First-principles data

Compound & Functional & Minimum atom–atom distance between film and substrate [Å] & Interface dipole Δ [eV] \\
\hline
Pm-3m PdCu3(111) on P-3m1 CaCd2Sb2(0001) & r²SCAN+rVV10 & 2.60 & 0.96 \\
Cu$_2$GeTe$_3$(121)/Sr$_4$As$_2$O(101) stack & r²SCAN+rVV10 & 1.78 & 2.20 \\
ZrAl$_3$(001)/LaAsTe(001) stack & r²SCAN+rVV10 & 3.03 & 0.41 \\
HoTl(110)/La$_2$Hf$_2$O$_7$(110) stack & r²SCAN+rVV10 & 2.18 & 1.35 \\